First-principles data

When Mn8Ru6Si4Bi5 (Cmmm) is calculated with r2SCAN meta-GGA, the atomic volume is 17.5 Å^3/atom.

We ran r2SCAN meta-GGA on Mo6Ni3GaN2 (P2_1) and found that its net spin moment is 0.00 μB/atom.

We ran r2SCAN+U on Mg6V2O9 (P-31m) and found that its D_calc is 3.94 g/cc and its formation energy with respect to competing phases is 56 meV/atom.

We ran r2SCAN+rVV10 on Be2AlSbTe2 (Cc) and found that its rigidity modulus is 38 GPa and its Young's modulus E is 92 GPa.